DFT results

wurtzite AlN co-doped with Ca (8.33% of cation sites) and Zr (8.33% of cation sites), (0001) thin film under -3% biaxial strain, one quasirandom Al₄₀Ca₄Zr₄N₄₈ supercell, monodomain state
functional: r2SCAN+rVV10
remark: not checked against measurements
stress-form piezoelectric constant (e33): 1.06 C m⁻²
stress-form piezoelectric constant (e31): -0.77 C m⁻²
stress-form piezoelectric constant (e15): -0.62 C m⁻²
effective piezoelectric stress coefficient e31,f of a clamped film: -1.13 C m⁻²

Ga-doped wurtzite AlN with Ga on 8.33% of cation sites, zero pressure, one Al₄₄Ga₄N₄₈ SQS, single-domain state
functional: LDA
remark: not checked against measurements
stress-form piezoelectric constant (e33): 1.54 C m⁻²
stress-form piezoelectric constant (e31): -0.64 C m⁻²
stress-form piezoelectric constant (e15): -0.37 C m⁻²
effective piezoelectric stress coefficient e31,f of a clamped film: -1.10 C m⁻²

HfO₂ doped with 12.5% V (cation-site basis) in the polar orthorhombic Pca2_1 phase, with 3.12% cation vacancies (cation-site basis) as charge compensation, zero external stress, one Hf₂₇V₄O₆₄ SQS supercell, one domain, index 1 for the long axis and 3 for the polar axis, pointing along P relative to fluorite
functional: PBEsol
remark: not checked against measurements
stress-form piezoelectric constant (e33): -1.52 C m⁻²
stress-form piezoelectric constant (e31): -2.06 C m⁻²
stress-form piezoelectric constant (e32): -1.40 C m⁻²
stress-form piezoelectric constant (e15): -0.36 C m⁻²
stress-form piezoelectric constant (e24): 0.75 C m⁻²

polar Pca2₁ phase of Hf₀.₂₅Zr₀.₇₅O₂ with 6.25 cat.% Ge, zero external stress, one Zr₂₃Hf₇Ge₂O₆₄ SQS supercell, one domain, index 1 for the long axis and 3 for the polar axis, pointing along P relative to fluorite
functional: r2SCAN
remark: not checked against measurements
stress-form piezoelectric constant (e33): -1.77 C m⁻²
stress-form piezoelectric constant (e31): -2.68 C m⁻²
stress-form piezoelectric constant (e32): -1.92 C m⁻²
stress-form piezoelectric constant (e15): -0.50 C m⁻²
stress-form piezoelectric constant (e24): 0.98 C m⁻²